| compound | symmetry | case | functional | remark | result |
|---|---|---|---|---|---|
| gaseous GeCp2⁺ | - | doublet, in loosely held pieces, cation of: bis(cyclopentadienyl)germanium | ωB97X-D3(BJ) | - | d_min(Ge–C) 2.219 Å |
| step in which adsorbed CH₂C(C)O and adsorbed O react to give adsorbed CHC(C)O and adsorbed OH on Mo(321) | - | - | rev-vdW-DF2 | - | stretched C-H bond length in the TS geometry (bond breaking) 1.54 Å; d_TS(H-O), forming bond 1.25 Å; rigid-slab imaginary frequency at the first-order saddle point, given as a positive number 1527 cm^-1; net Bader charge on the adsorbate in the activated complex -2.77 e; ZPE(TS) − ZPE(reactant state) -0.13 eV |
| amorphous SiO₂ surface with an OH density of 4.1 nm⁻² | - | bis(cyclopentadienyl)ruthenium adsorbed on a full inhibitor layer of trimethoxy(propyl)silane (bound by Si(nPr)(OMe)3 + H* → SiC5H13O2* + CH4O; 2.8 per nm²), less one molecule per cell,, in-plane cell area 1.45 nm² | ωB97M-V//r²SCAN+rVV10 | not checked against measurements; one patch of a glass that a learned potential made; the slab has a lower form | E_ads of the molecule (negative = bound) -0.81 eV |
| m-HfO₂ | - | defect pair of oxygen-site nitrogen and hafnium-site yttrium, q = +4, 3-coordinate O site, point group C1 | r²SCAN | - | average distance between the defect N atom and 2 neighboring O atoms 1.268 Å; total spin magnetic moment 0 μB |
| A-type La₂O₃ | - | hydrogen interstitial defect | DD-RSH-CAM | this charge state isn't settled | d_min(H–O), q = +1 0.96 Å; d_min(H–O), q = -1 2.55 Å |
| N₂ on the bare Ta-terminated θ-TaN(0001) surface | - | coverage 1.12 × 10¹⁴ cm⁻², molecular state | r²SCAN+rVV10 | this method missed its lab check; the surface is metastable, as it has a lower form | adsorbate binding energy E_b (more negative = stronger binding) -3.13 eV |
| GaRhLi₂ | F4̄3m | at the r2SCAN equilibrium geometry | r²SCAN + spin-orbit coupling | - | ⟨v_F⟩ 8.62 ×10⁵ m/s |
| amorphous Ga-Zn oxide (Ga:Zn = 1:1) | - | O atom (neighbours Ga at 1.81 Å (which has 4 O), Ga at 1.82 Å (3 O), Zn at 2.00 Å (5 O); 3.13 Å from the defect) at an O vacancy (charge +1; the missing O was bonded to 2 Ga and 1 Zn; nearest metals Ga at 1.9 Å, Zn at 2.2 Å, Ga at 2.9 Å, Ga at 3.0 Å and Ga at 3.6 Å) | LAK on r²SCAN geometries | a learned potential made the glass; this form is never the stable one in HSE06 | s-projected atomic spin population (PAW sphere) 0.005 electrons; p-electron spin moment of the atom within its PAW sphere 0.089 electrons |
| wurtzite-type Zn₀.₆₇Mg₀.₃₃O containing Al at 12.5% of cation sites and charge-balancing cation vacancies at 6.25% of cation sites | - | relaxed lattice parameters and positions (zero stress), one Zn₂₃Mg₁₆Al₆O₄₈ SQS, no configurational averaging | PBEsol | the same calculation in r2SCAN+rVV10 missed its lab check | ε_∞,⊥ 3.70; electronic dielectric constant along [0001] 3.80 |
| zinc-blende GeSi | F-43m | Al on Ge's site, ordered model, charge -1, no free-carrier scattering, 1e20 defects/cm³ | PBEsol (partly with r²SCAN force constants) + T-matrix and Boltzmann transport | the same calculation in r2SCAN missed its lab check on dopants that give free carriers; the real, disordered material conducts heat much less well | κ_lat(200 K) 110 W m-1 K-1; κ_lat(400 K) 58.2 W m-1 K-1; κ_lat(600 K) 39.4 W m-1 K-1 |
| H-covered 4H-SiC(0001) with bilayer steps | - | reaction H* + H* → H2(g) (recombinative desorption) at an atom of a step's edge and the lower terrace's nearest (C-H and Si-H), 2.62 nm² cell | RPBE//r²SCAN+rVV10 | r2SCAN+rVV10 missed its lab check on barriers | barrier height 3.69 eV; ΔE‡_rev (adsorbed products) 0.35 eV |
| interstitial H in the HfO₂/Si(001) interface region | - | 2.2 Å into the amorphous HfO2 from interface 1, the upper (001) face of Si against HfO2, bonded to 1 O at charge +1, bonded to 1 Hf + 1 Si at charge -1, Fermi level at the VBM of Si, against H2 molecules | HSE06 | one site in one model; not checked against measurements | formation energy for a defect charge of +1 -0.96 eV |
| Si | - | defect pair of a hydrogen interstitial defect and an oxygen interstitial defect, charge -1, Cs symmetry, atom: the defect's O, with 2 Si as neighbours | r²SCAN | - | Si–O–Si valence angle 174 degrees |
| amorphous InGaZnO4 | - | O atom (of a hydroxyl; neighbours Ga at 1.90 Å (which has 4 O), In at 2.32 Å (6 O); H at 0.982 Å; 0.98 Å from the defect) at interstitial H (charge -1; as a hydroxyl; nearest metals Ga at 2.4 Å, Zn at 2.6 Å, In at 2.8 Å, Ga at 3.1 Å and Zn at 3.3 Å) | LAK ΔSCF on r²SCAN geometries | a learned potential made the glass; metals trap two of the electrons, and in HSE06 such forms are almost never as stable as charge +1; includes a lasting rearrangement of the glass; without the cell's charged background, about 0.2 eV higher per unit of positive charge | O 1s chemical shift in binding energy, referenced to the average of all O sites in the defect-free film 1.45 eV |
| substitutional defect Bi_S in an unsupported 2H-MoS₂ sheet one monolayer thick | - | - | r²SCAN+rVV10 + spin-orbit coupling | such values missed their lab check | ε(1+/0) − E_v -0.06 eV; E_c − ε(1+/0) 1.79 eV; (+1/0) transition level referenced to vacuum -6.18 eV; ε(0/1-) − E_v 0.94 eV; E_c − ε(0/1-) 0.79 eV; (0/-1) transition level referenced to vacuum -5.19 eV |
| complexation of aqueous Zr(OH)₄(H₂O)₂ by C₂H₆O₂ to form Zr(C₂H₅O₂)(OH)₃(H₂O) plus 2 H₂O | - | ligand, in any protonation state: ethylene glycol | LC-ωPBE-D3(BJ)/SMD//B3LYP-D4 with no outer waters | not checked against measurements, and ωB97M-V/SMD's mean absolute error on binding constants is 8.1 log units | log K_eq at 25 °C 1.8 |